a free-standing (011) film of 4 cation layers cut from polar orthorhombic (Pca21) ZrO2, polar axis c, bare, faces named by its polarization as cut by r2SCAN+rVV10 (remark: not checked against measurements) => energy of the crystal that it was cut from relative to the bulk monoclinic (P21/c) phase 34.8 meV per cation
free-standing rhombohedral (R3) HfO2(111) slab with 5 cation layers, indexed on a 5.1 × 5.1 × 5.1 Å cell, with 2 H2O taken up on each face per 44 Å² cell, faces named by its polarization as cut by r2SCAN on r2SCAN+rVV10 geometries (remark: not checked against measurements) => energy of the crystal that it was cut from relative to the bulk monoclinic (P21/c) phase 203.7 meV per cation
a free-standing (001) film of 6 cation layers cut from polar orthorhombic (Pca21) Hf0.5Zr0.5O2, polar axis c, Hf and Zr in alternate planes, with 2 × (O replaced by 2 F) on each face per 26 Å² cell, faces named by its polarization as cut by r2SCAN on r2SCAN+rVV10 geometries (remark: not checked against measurements) => energy of the crystal that it was cut from relative to the bulk monoclinic (P21/c) phase 55.3 meV per cation